DFT results

compound	space group	case	theory	result	experimental value
AlInPAs	R3m	-	PBE	effective mass of electrons 0.08 m₀	-
MgCu2Si	P63/mmc	-	MACE-MPA-0 (machine-learned potential)	elastic stiffness c44 0.43 GPa; highest Gamma-point phonon wavenumber of the calculated cell 371.3 cm^-1	-
platinum diarsenide (PtAs2)	C2/c	-	PBEsol	ΘD (elastic) 286.3 K	PtAs2 (Pa-3): Debye temperature 325 K (approximate)
CoRh	P4/mmm	3 + 3 superlattice	PET-OMat-S (machine-learned potential)	average volume per atom 12.6 Å3/atom	-
ordered KCl0.5I0.25Br0.25	P2/m	1/1 SL	MACE-MPA-0 (machine-learned potential)	bulk modulus B0 16 GPa	-
Y2AgRbF8	P2/m	1/1 SL	SevenNet-l3i5+D3(BJ) (machine-learned potential)	heat of formation -3.43 eV atom⁻¹	-
gallium telluride (GaTe)	-	2D sheet, bilayer, parallel stacking, Te above a hollow site	HSEsol	calculated Eg (direct) 1.883 eV	-
tin disulfide (SnS2)	-	2D sheet, parallel-stacked bilayer, S on top of Sn	r2SCAN	calculated E_gap 1.66 eV	-
MoSTe	P63mc	-	rev-vdW-DF2	average volume per atom 21.6 Å3/atom	-
Ag2MnCoO4	P-6m2	2 + 2 superlattice	PET-OMat-S (machine-learned potential)	average volume per atom 12.0 Å3/atom	-
iron(II) bromide (FeBr2)	-	2D sheet, two monolayers stacked with a 180° twist, bromine above bromine	PBEsol	DOS within ~0.2 eV of EF 0.899 states/eV per atom; spin polarization ratio near the Fermi energy -100 %; maximum local spin moment 3.487 μ_B	-
AgAl	P4/nmm	2/2 SL	PBE	DOS within ~0.4 eV of EF 0.362 states/eV per atom; ħω_p (directional average) 8.464 eV; basal-plane Drude plasma energy ħω_p 9.127 eV; c-axis Drude plasma frequency 6.953 eV; directionally averaged resistivity–mean free path product 7.858 10⁻¹⁶ Ω m²; in-plane ρλ product 6.612 10⁻¹⁶ Ω m²	-